Simulation summary

formula, space group, system, functional, remark, result
CaSrSe4, "P4/nbm, No. 125", -, DFT-PBEsol, -, formation energy from the elements -1.34 eV per atom
Ca2TiSe4, Cmmm, -, HSEsol, -, computed E_gap 1.15 eV
Ir3Fe, "Pm-3m, No. 221", uniaxial [001] strain of -1.6%, BEEF-vdW, -, V/N 14.0 Å³/atom
C10H8Br2Fe, "P21, No. 4", P = 2 GPa, HSE12s, -, computed lowest direct band-gap energy E_dir 5.522 eV
CuMgP, "P4/nmm, No. 129", -, DFT-HSE06, -, formation energy from the elements -0.52 eV per atom
Sr3TiFe2O9, P4/mmm, +1.6% uniaxial strain along [110], DFT-PBEsol, doubtful: two programs disagree under PBEsol, reflectance R at λ = 589 nm 35.29 %; imaginary part of the refractive index at 589 nm 1.816
InCuCo, "I4mm, No. 107", -, WC, -, V/N 13.9 Å³/atom
GaB3NPAs2, "Cm, No. 8", -, DFT-HSE06, -, computed lowest direct band-gap energy E_dir 1.168 eV; harmonic mean of the directional hole effective masses 0.286 m₀; median optical transition energy 6.075 eV
CuAuPtSc, "Pmmm, No. 47", -, DFT-r2SCAN, doubtful, unit-cell edge length a 3.897 Å; c lattice constant 4.148 Å
Sc2Rh4ZnGe, R-3m, -, DFT-PBEsol, -, formation energy from the elements -0.88 eV per atom
Ba3FeTa2O9, P-3m1, -1.5% biaxial strain in the (0001) plane, DFT-PBEsol, -, density of states within about 0.4 eV of the Fermi energy 0.190 states/eV per atom; spin polarisation of the electronic states near the Fermi level -99.94 %; maximum spin magnetic moment on a single atom 3.545 μ_B; strain-induced change in total energy 5.906 meV atom⁻¹; mean biaxial stress (tension positive) -4.822 GPa
NiIr, "I41/amd, No. 141", -, DFT (LDA), -, density of states within about 0.2 eV of the Fermi energy 1.054 states/eV per atom; mean magnitude of the group velocity on the Fermi surface 3.578 10⁵ m/s